r2SCAN run on MgTiRh (space group P4/nmm, no. 129) finished: ħω_p = 3.26 eV, root mean square (RMS) electron velocity on the Fermi surface = 3.59 ×10⁵ m/s, electrical resistivity times electron MFP = 17.9 ×10⁻¹⁶ Ω m², ωp,min = 2.25 eV, maximum plasma frequency = 3.66 eV, electrical resistivity times electron mean free path (ρ·λ) for transport along the best axis = 14.6 ×10⁻¹⁶ Ω m²
r2SCAN+rVV10 run on NaTlB2Cl8 (space group R-3, no. 148) finished: EFG Vzz (B) = -0.145 ×10²¹ V/m², boron electric field gradient (EFG) asymmetry parameter = 0.00, unsigned quadrupole coupling constant (QCC) of B = 0.142 MHz, B NQR frequency ν_NQR (highest line) = 0.071 MHz
r2SCAN run on LaYPtAu (space group Amm2) finished: interband ε2 at 3 eV = 10, interband ε2 at 5 eV = 7.1
r2SCAN run on YMg4Au (space group P-62m, no. 189) finished: interband ε2 at 3 eV = 8.8, interband ε2 at 5 eV = 3.7
r2SCAN+rVV10 shifted to the HSE06 gap run on C32H30N4O4 (space group P-1, no. 2) finished: refractive index at 36° from [001] at a wavelength of 589 nm = 1.68, n (λ = 589 nm, E at 50° to b) = 1.75, refractive index at 589 nm for light polarized at 28° to a = 1.79
r2SCAN run on Na4Pd3PaO8 (space group C2/m) finished: net magnetization = 0.06 Bohr magnetons per atom
r2SCAN+rVV10 run on La4Bi2Sb (space group I-42d, no. 122) finished: ρλ figure of merit along the worst transport axis = 47.9 ×10⁻¹⁶ Ω m², transport spin polarization Pt = 12 %
r2SCAN+SOC run on Ba2GeO4 (space group Pna21) finished: magnitude of the valence-band spin splitting = 6 meV, CB spin splitting = 0.00 meV